Compound; Symmetry; Functional; Formation energy, as a learned potential alone relaxes it [eV per atom]
H4 Li1 O5 P1; P1, No. 1; a learned potential, which relaxed it where DFT didn't; -1.755